First-principles data

With DFT-r2SCAN, we obtain for orthorhombic FeWB [Pnma] a modulus of elasticity in shear of 177 GPa and an elastic modulus (E) of 441 GPa.
Calculations on trigonal Mn2CuO6 [P-31m] with r²SCAN+U+rVV10 yield a net magnetic moment μ of 0.33 μ_B/atom.